Computed values

| formula | space group | theory | bulk N(E_F) [states/(eV atom)] |
|---|---|---|---|
| NbSi2 (niobium disilicide) | P6_222 | PBEsol on rescaled r2SCAN geometries | 0.353 |